DFT results

Q: What does r²SCAN give for an O interstitial defect (Oᵢ) in Mo₃Si (space group Pm-3n) (P_O₂ = 1 bar, solid solution only, compounds not considered) (remark: not checked against measurements)?
A: The base-10 logarithm of the solid solubility of oxygen at 100 °C in atoms per matrix atom is -12.8, the base-10 logarithm of the solid solubility of oxygen at 400 °C in atoms per matrix atom is -9.1 and the base-10 logarithm of the solid solubility of oxygen at 800 °C in atoms per matrix atom is -7.2.

Q: What does r2SCAN+rVV10//rev-vdW-DF2 give for Si₂Cl₆* dissociation into SiCl₂SiCl₃* and Cl* on Si-terminated CoSi₂(111) with 2.7 preadsorbed Co atoms per nm² (supercell area of 1.12 nm²) (remark: not checked against measurements; may include the slab's own magnetism; an adsorbate has partly split)?
A: The reaction energy E_rxn, non-interacting separate adsorbates is -1.66 eV.

Q: What does B2GP-PLYP-D3(BJ)//ωB97X-D3(BJ) give for the electron-induced ion-pair dissociation of gaseous Ru(C₆H₆)(C₄H₆) into C₆H₆⁺ and Ru(C₄H₆)⁻ (ligand: butadiene) (remark: not checked against measurements)?
A: The thermodynamic energy threshold E_thr at 0 K is 12.24 eV.

Q: What does rev-vdW-DF2 give for the reaction Cu(hfac)2* → Cu(hfac)* + hfac* on Al-terminated θ-CuAl2(001) precovered with 15.9 Al per nm² (1.83 nm² cell, hfac: hexafluoroacetylacetonate)?
A: The copper-oxygen distance in the activated complex (bond being broken) is 2.25 Å, the magnitude of the imaginary vibrational wavenumber at the saddle point, slab kept rigid is 32 cm-1 and the ZPE difference between transition state and initial state is -0.01 eV.

Q: What does transition-state theory on HSE06-D3(BJ)//r2SCAN+rVV10 give for the reaction O-[C4H12NSi]* + Hf(NMe2)4 → O-Hf(NMe2)3* + [C4H12NSi]NMe2* (Hf(NMe2)4 = tetrakis(dimethylamido)hafnium) at a full inhibitor layer of bis(dimethylamino)dimethylsilane (bound by SiMe2(NMe2)2 + H* → SiC4H12N* + C2H7N; 2.0 per nm²), less one molecule per cell, on a-TiO₂ slab with 4.1 surface OH per nm² (supercell area 1.46 nm², p_gas = 10 Pa) (remark: not checked against measurements; from a constrained structure, not a true saddle; one patch of a glass that a learned potential made; the true top may be higher; with estimated vibrations)?
A: The log k (base 10, k in s⁻¹) for the surface reaction from the adsorbed state at 250 °C is -4.0.

Task: estimate the r²SCAN result for an In atom (neighbours O at 2.09, 2.10, 2.12, 2.15 and 2.20 Å; nearest metal Zn at 2.87 Å; 2.54 Å from the defect) at interstitial H (charge 0; as H on metal; nearest metals Zn at 2.2 Å, In at 2.5 Å, In at 2.6 Å, In at 2.9 Å and Zn at 3.0 Å) in In-Zn-O in the amorphous phase (In:Zn at. ratio 1:2) (remark: a learned potential made the glass; the structure isn't a minimum in HSE06; this method's Ga and In couplings were 30 to 70% too small in two measured radicals; the isotropic part lacks core polarization; this form is never the stable one in HSE06).
Answer: ¹¹⁵In isotropic hyperfine coupling constant -110 MHz, ¹¹⁵In A-tensor principal value (smallest by absolute value) -107 MHz, middle eigenvalue of the In-115 hyperfine matrix (ordered by magnitude) -111 MHz and ¹¹⁵In hyperfine coupling tensor principal component (largest in magnitude) -113 MHz

Q: What does LDA give for Zr-doped monoclinic HfO₂ (P21/c) with 25% of cation sites substituted (zero external stress, random alloy modelled by one Hf₂₄Zr₈O₆₄ SQS)?
A: The smallest pseudocubic lattice constant is 5.057 Å, the b_pc (a_pc ≤ b_pc ≤ c_pc) is 5.152 Å and the longest edge of the pseudocubic cell is 5.221 Å.

Task: estimate the r2SCAN + Kubo-Greenwood on PBEsol geometries result for random vacancies on the N sublattice of HfN (space group Fm-3m) (N-site fraction 12%, overall site fraction 5.8/100, no phonons, direction-averaged) (remark: not checked against measurements).
Answer: residual resistivity ρ_0 70.3 μΩ·cm and ρ_res/c (c = defect concentration) 12 μΩ cm per % of sites

Q: What does r²SCAN give for the Zr vacancy (V_{Zr}) in monoclinic O₂Zr (space group P2₁/c) (charge -4, atom: Zr with 7 O at 1.95 to 2.41 Å, 3.2 Å from the defect)?
A: The Zr Bader charge q (ground state) is 2.62 e and the Δq_Bader(Zr) relative to the pristine bulk is -0.04 e.

Task: estimate the GGA-PBEsol result for an Ar dopant on an Al site (Ar_{Al}) in Al₃Sc (space group Pm-3m) (remark: not checked against measurements).
Answer: defect formation energy relative to the lowest-energy Ar site at the Al-rich limit where a native defect becomes spontaneous 2.11 eV, defect formation energy relative to the lowest-energy Ar site at the Sc-rich limit where a native defect becomes spontaneous 0.00 eV and ΔE_f relative to the most stable Ar site (midpoint chemical potentials) 0.42 eV

Q: What does r2SCAN+rVV10 give for a single Pt adatom on Pt(111) under 3% biaxial compressive strain (remark: the program warned about an electronic state)?
A: The distance to the closest Pt atom at the energetically most favorable site is 2.55 Å, the height above the topmost atom of the clean surface at the most stable adsorption site is 1.95 Å, the Bader charge at the most stable site is 0.00 e, the adatom spin moment magnitude (Hirshfeld) at the preferred adsorption site is 0.00 μB and the hcp-site energy referenced to the fcc site is 0.198 eV.

Task: estimate the PBEsol on r2SCAN+rVV10 geometries result for Y-doped rutile TiO₂ with 2 Y replacing Ti and 1 O vacancy per 8 formula units ((110) layer lattice-matched by strain to MoO₂, lowest in energy of the arrangements tried, space group P1, parent rutile cell axes with a ≤ b) (remark: not checked against measurements; the rutile cell is partly reconstructed; functionals give different space groups; for one orientation of the dopants).
Answer: mean Z*_aa(Ti) 4.40 e, mean Born charge of titanium in the b direction 4.62 e, avg. Ti Born effective charge (BEC, cc component) 5.64 e, mean Z*_aa(Y) 3.94 e, mean Born charge of yttrium in the b direction 3.98 e and avg. Y Born effective charge (BEC, cc component) 3.70 e

Task: estimate the rev-vdW-DF2 result for the band of the As-H stretch of AsH2 bonded to Si (2 modes per cell) at the reacting site after the step AsH3(g) → AsH2* + H* (at the two atoms of one dimer (bare Si and bare Si)) on clean, 2×1-reconstructed (001) face of silicon (2.4 nm² surface cell) (remark: not checked against measurements; the product may have lower forms).
Answer: IR band intensity per simulation cell (electric field along the surface normal) 4.1 km/mol

Q: What does r2SCAN+rVV10 give for polar orthorhombic (Pca21) ZrO2 with Cr on 6.25% of the cation sites and compensating vacancies on 1.56% of the O sites (stress-free, one quasi-random Zr30Cr2O63 cell, uniform polarization reversal through the tetragonal structure)?
A: The transition-state cell volume normalised by the number of cation sites is 33.88 Å³ and the calculated E_gap (at the transition state) is 1.8 eV.

Task: estimate the LAK result for an O vacancy in a stack of monoclinic ZrO2(010) between TiN(001) electrodes with 5.5 more O per nm² (2.0 Å from the electrode's outer plane at interface 2, at a site bonded to 1 Ti + 2 Zr, 9.2×10¹³ per cm²) (remark: one site in one model; the defect moves or rebonds away from this site).
Answer: number of electrons transferred from the defect to the electrode (Bader) 1.01

Q: What does ωB97M-V/SMD//B3LYP-D4 with no outer waters give for the aqueous equilibrium [Zn(H2O)6]²⁺ + C2H3N3 ⇌ [Zn(C2H3N3)(H2O)5]²⁺ + H2O (ligand, in any protonation state: 1,2,3-triazole) (remark: this method missed its lab check; the method's mean absolute error on like measurements is 8.1 log units)?
A: The log10 of the stability constant at 25 °C is 0.1 and the standard-state reaction Gibbs free energy (25 °C) is -0.6 kJ/mol.

Q: What does RPBE//rev-vdW-DF2 give for SiH₃CH₃ on Mo(110) (remark: the same calculation in rev-vdW-DF2 missed its lab check on binding energies; some starts fell apart, so it may be short-lived)?
A: The free energy of adsorption with harmonic vibrational contributions at 200 °C and 10 Pa is -0.02 eV, the free energy of adsorption with harmonic vibrational contributions at 300 °C and 10 Pa is 0.24 eV and the free energy of adsorption with harmonic vibrational contributions at 400 °C and 10 Pa is 0.49 eV.

Task: estimate the r2SCAN+rVV10 result for the reaction Cl* + H* → HCl(g) (recombinative desorption) at an adatom and the nearest rest atom (Ge-Cl and Ge-H) on Si(111)-2×2 adatom surface, otherwise clean (1.54 nm² supercell).
Answer: transition-state interatomic distance of the Cl–H bond made in the reaction 1.52 Å, d(Ge–H) at the TS (bond cleaved) 1.86 Å, d(Ge–Cl) at the TS (bond cleaved) 2.85 Å and lower bound on the size of the imaginary frequency along the reaction coordinate at the TS 221 cm-1

Task: estimate the PBEsol on r2SCAN+rVV10 geometries result for perovskite SrTiO₃:La,Al (1 La_Sr + 1 Al_Ti per 4 f.u.) (lowest-energy configuration found, (001) film under -2% biaxial strain, space group P2, pseudocubic axes with a ≤ b) (remark: not checked against measurements; for one orientation of the dopants).
Answer: mean Z*_aa(Ti) 6.42 e, mean Born charge of titanium in the b direction 6.73 e, avg. Ti Born effective charge (BEC, cc component) 6.14 e, mean Z*_aa(Al) 3.91 e, mean Born charge of aluminum in the b direction 3.84 e and avg. Al Born effective charge (BEC, cc component) 3.94 e

Q: What does PBEsol ΔSCF on r2SCAN+rVV10 geometries give for a surface Ru atom (bonded to 3 H and 9 Ru, and to N of the adsorbate; 0.1 Å above the adsorbate-free surface's top heavy atom) beside intact adsorbed BuNH2 on Ru(0001), with a full layer of H in fcc hollows (coverage 0.99 per nm²) (remark: its lab check passed, but had no case like this)?
A: The Ru 3d5/2 binding energy (referenced to the Fermi level, calibrated to one measured line) is 279.96 eV and the ΔBE(Ru 3d5/2) vs. the substrate peak is -0.03 eV.

Task: estimate the r2SCAN on HSE06 geometries result for a W dopant on a Si site (W_{Si}) in 4H-CSi (4H polytype, charge -1, spin 3/2, on the hexagonal site of Si, about C3v symmetry, nucleus: C with 4 Si at 1.88 to 1.90 Å, 3.6 Å from the atom with the most spin, mean of 3 alike) (remark: in a test radical the isotropic part was over 25% off the all-electron value).
Answer: isotropic ¹³C hyperfine coupling constant 6.07 MHz and anisotropic ¹³C HFC A_aniso (A∥ = A_iso + 2A_aniso) 0.31 MHz

Q: What does r2SCAN+rVV10 give for SiCl4 adsorbed on a free monolayer of MoS2, with one top S in 16 missing (coverage 0.72 per nm², intact) (remark: not checked against measurements)?
A: The E_slab+ads − E_slab − E_ads,free is -0.43 eV.

Q: What does r2SCAN+rVV10 give for Mo_3 on F-terminated TiN(111), F filling every site of the next N layer (minimum-energy configuration found, non-reacted with the surface) (remark: this method missed its lab check; rests on an intact structure that is metastable against reacting with the surface; an idealized termination)?
A: The energy released per atom when isolated adatoms aggregate into the cluster (positive if exothermic) is 1.62 eV, the energy required to detach a single atom from the cluster onto the bare surface as an isolated adatom is 2.27 eV, the per-atom energy with the bulk metal as zero is 4.17 eV and the E_b/n relative to isolated gas-phase atoms (positive = bound) is 1.82 eV.

Task: estimate the r2SCAN+rVV10 result for Ga_Ge in free-standing puckered monolayer GeS (remark: such values missed their lab check).
Answer: (+1/0) thermodynamic transition level above the valence band edge 0.39 eV, (+1/0) thermodynamic transition level below the conduction band edge 1.59 eV, (+1/0) transition level referenced to vacuum -4.95 eV, (0/−1) thermodynamic transition level above the valence band edge 1.21 eV, (0/−1) thermodynamic transition level below the conduction band edge 0.77 eV and (0/-1) transition level referenced to vacuum -4.13 eV